First-principles data

## Cu₄Ti₃Ge₂ [#157], neutral Cu-on-Ti antisite defect, 27-atom supercell, elemental reference states
BEEF-vdW results
remark: doubtful: it includes the strain energy of another functional's geometry
formation enthalpy: 1.63 eV

## ZnRhSc₂ [#225], neutral missing Rh atom, 32-atom supercell, elemental reference states
HSE06 results
remark: doubtful: it includes the strain energy of another functional's geometry
formation enthalpy: 2.98 eV

## IrTi₂WO₈ [#35], neutral missing O atom (site 3 of 4), 24-atom supercell, elemental reference states
SCAN+rVV10 results
remark: doubtful: it includes the strain energy of another functional's geometry
formation enthalpy: 4.67 eV

## Al₅Ga₃P₂As₆ [#160], neutral missing Ga atom (site 1 of 3), 48-atom supercell, elemental reference states
r2SCAN results
remark: doubtful
formation enthalpy: 3.94 eV

## Sn₂Zn₂Ca [#129], neutral Zn-on-Sn antisite defect (4-fold site), 30-atom supercell, elemental reference states
PET-OMAD-S (machine-learned potential) results
formation enthalpy: 0.04 eV

## Ga₇As₄Sb₃ [#8], neutral missing Sb atom (site 3 of 3), 28-atom supercell, elemental reference states
LDA results
remark: doubtful: it includes the strain energy of another functional's geometry
formation enthalpy: 3.03 eV

## Sn₅Ge₁₁ [#1], neutral missing Ge atom (site 11 of 11), germanium-rich, 48 atoms/cell
r2SCAN results
formation enthalpy: 1.18 eV

## Pd₅Ti₂ [#2], neutral missing Ti atom, palladium-rich, 28 atoms/cell
HSE06 results
remark: doubtful: it includes the strain energy of another functional's geometry
formation enthalpy: 0.46 eV

## lithium hexafluoroplatinate(IV) [#136], neutral missing Pt atom, 36-atom supercell, elemental reference states
N12 results
remark: doubtful: it includes the strain energy of another functional's geometry
formation enthalpy: 10.28 eV

## WNbS₃Se, neutral Se-on-S antisite defect (site 2 of 3) in a sheet, 36-atom supercell, elemental reference states
rMS-RPBEl results
remark: doubtful: it includes the strain energy of another functional's geometry
formation enthalpy: 0.31 eV

## LiFeSiO4 [Pc], neutral O vacancy (site 3 of 4), 28-atom cell, from the pure elements
r²SCAN+rVV10 results
remark: doubtful: it includes the strain energy of another functional's geometry
formation enthalpy: 6.15 eV

## Ga₃InSc₄N₈ [#156], neutral missing N atom (site 3 of 8), 48-atom supercell, elemental reference states
PET-OMat-S (machine-learned potential) results
formation enthalpy: 3.74 eV

## Pb₂ScNaO₆ [#146], neutral interstitial Sc, 30-atom supercell, elemental reference states
r²SCAN+rVV10 results
remark: doubtful: it includes the strain energy of another functional's geometry
formation enthalpy: -5.99 eV

## Ga₄InAu₃Ba₂ [#115], neutral missing Au atom (5-fold site), 30-atom supercell, elemental reference states
PBEsol results
formation enthalpy: 1.88 eV

## MoZr₂HfN₄ [#156], neutral interstitial N, 32-atom supercell, elemental reference states
PET-OMat-S (machine-learned potential) results
formation enthalpy: 1.94 eV

## AlInLa [#187], neutral Al-on-La antisite defect, 36-atom supercell, elemental reference states
r2SCAN results
remark: doubtful: it includes the strain energy of another functional's geometry
formation enthalpy: 2.50 eV